Simulation summary

Crystal	Space group	System	Theory	D(E) averaged from about 0.2 eV below to about 0.2 eV above EF [states/eV per atom]	avg. Fermi velocity vF [10⁵ m/s]	E(ε) − E(0) [meV atom⁻¹]	Longitudinal stress in uniaxial tension (+) or compression (−) [GPa]
PtCoW	Imm2	-2% uniaxial strain parallel to [010]	HSE	0.468	6.230	3.745	-4.213